DFT results

At the r2SCAN level, TiVCo2Sb2 (P-4m2) shows an enthalpy of formation of -0.42 eV/atom.
According to r2SCAN-L, LaCo₂Ga₂B (P4/mmm, tetragonal) has a calculated E_g of 0.00 eV.
According to PBEsol, Cs4Na2Li2TeSe3 (Fmm2) (at 6 GPa) has a cell volume per atom of 26.4 Å³/atom.
According to r2SCAN+SOC, V₃Mo₂ (R3̄m, rhombohedral) (-2.25% uniaxial deformation along [0001], cell otherwise fixed) has a DOS near E_F (about ±0.2 eV) of 0.881 states/eV per atom, a strain-induced change in total energy of 6.684 meV/atom and a stress along the uniaxial loading direction (positive for tension) of -6.519 GPa.